Calculated properties

optB88-vdW//rev-vdW-DF2 predicts that the reaction HBr* → Br* + H* on Mo/N-terminated β-Mo2N(001) (remark: not checked against measurements) has a reaction energy for separately adsorbed reactants and products of -2.15 eV.
optB88-vdW//rev-vdW-DF2 predicts that the surface reaction WF6* + B* ⟶ WF5* + BF* on the W(110) slab (remark: this method puts whole depositions too far uphill; an adsorbed state has a lower form, perhaps behind a barrier) has a reaction energy for separately adsorbed reactants and products of -2.28 eV.
rev-vdW-DF2 predicts that the surface reaction MoO(OH)Cl2* + H* ⟶ MoOCl2* + H2O* on the Mo(321) slab (remark: this method puts whole depositions too far uphill) has a reaction energy for separately adsorbed reactants and products of 1.26 eV.
RPBE//rev-vdW-DF2 gives CH2C(CH2)NC(CH2)N* decomposition to CH2C(CH2)N* + CH2CN* on an Ni-terminated δ-Ni2Si(100) slab with axes labelled so that b < a < c (remark: not checked against measurements) a reaction energy for separately adsorbed reactants and products of -0.77 eV.